According to HSE06, a (001) film of MnO2 (about 10 Å thick, with Se for the outermost O) has a magnetic moment of 1.06 μB/atom. According to r2SCAN, the Ga_{Al} defect (site 1 of 3) in Al4Au3MgCa2 (#21) (1 out of 12) has a density of states within about 0.4 eV of the Fermi level of 0.461 states/eV per atom. At the MS0 level, NbTaBa4Li6N8 (#5) (remark: doubtful) shows an electron effective mass of 0.99 m_e. At the LDA level, NiCu3TeSe3 (#160) (remark: doubtful: it includes the strain energy of another functional's geometry) shows an energy of mixing from Cu3NiTe4 and Cu3NiSe4 in the P-43m structure of -10.71 meV/atom. At the PBEsol level, a neutral H interstitial in BaOsBiO6 (P312) (27-atom cell) shows a density of states within about 0.4 eV of the Fermi level of 0.407 states/eV per atom, a spin polarisation near the Fermi level of 23.23 %, a net spin moment of the cell of 1.858 μB and a largest spin moment on one atom of 0.307 μB. At the MS-PBEl level, SnGeTe3 (#46) (remark: doubtful: it includes the strain energy of another functional's geometry) shows a formation energy of -0.09 eV/atom. According to rev-vdW-DF2, the (11-20) surface plane of PtLa2Se (#194) (10.3-Å-thick slab) has a work function of 3.13 eV. According to HSE06, Ge substituting for P in Zn2Sn2PAs3 (C2) (1 in 4) (remark: doubtful: it includes the strain energy of another functional's geometry) has a substitution energy of 1.42 eV. According to r2SCAN, the neutral V_{Au} defect in Sn2AgAuCo (#156) (30-atom supercell) (remark: doubtful) has a mean outward shift of the defect site's first shell of neighbours of -0.033 Å and a largest shift of a host atom of 0.123 Å. At the PET-MAD-S 1.6+D3(BJ) (machine-learned potential) level, Zn2Y4Ge2AsN7 (#1) (middle dopant–dopant configuration) (remark: doubtful: the cells may differ in a second way, such as a distortion that only some of them made, so their differences needn't come from the stated change) shows an interaction energy of the pair (negative for attraction) of 2.613 eV. According to PBEsol, a (100) slab of Ga3ZnY (t ≈ 8 Å, outermost Ga atoms replaced with In) has a density of states within about 0.2 eV of the Fermi level of 0.392 states/eV per atom. At the r2SCAN level, a 2D form of ordered GaTe0.5S0.5 shows an electron affinity of 4.07 eV. At the HSE06 level, the neutral V_{Mg} defect in Au2Mg2Ba (#139) (25-atom supercell, referenced to the pure elements) (remark: doubtful: it includes the strain energy of another functional's geometry) shows a formation energy of 1.07 eV. According to HSE06, Ti8GaC4 (C2/m) has a density of states within about 0.4 eV of the Fermi level of 0.402 states/eV per atom. According to PBEsol, PtNi4Pd4 (#139) has a magnetic moment of 0.51 μB/atom. According to HSE06, the (110) surface plane of PdBaS2 (#63) (11.3-Å-thick slab) has an electron affinity of 2.51 eV. At the BEEF-vdW level, ordered Ta1.5Nb2.5W3 (#38) shows a density of states within about 0.4 eV of the Fermi level of 0.841 states/eV per atom. According to PBEsol, the (10-10) surface plane of Al3IrRu2Sc3 (#189) (5.9-Å-thick slab) has a surface energy of 1.82 J/m2. At the HSE06 level, InGa3PSb3 (Amm2) shows a volume of 28.0 Å³/atom. According to PBEsol, HfGeO4 (#113) has a lowest optical phonon at the zone centre (negative if imaginary) of 85.24 cm⁻¹. At the BEEF-vdW level, the Ge_{Ni} defect (next to 8 Fe and 4 Mn) in Ni2PdFe6Mn3 (#99) (1 out of 8) (remark: doubtful) shows a net spin moment of the cell of 108.9 μB. According to PBEsol, HgZn2S3 (#36) has a volume of 21.0 Å³/atom. According to PBEsol, the neutral Al_{Si} defect in Al3Co2Si (#227) (24-atom supercell) has a density of states within about 0.4 eV of the Fermi level of 0.291 states/eV per atom. According to SevenNet-l3i5 (machine-learned potential), the (110) surface plane of Cr2Hf3N5 (#139) (8.8-Å-thick slab) has a surface energy of 1.03 J/m2.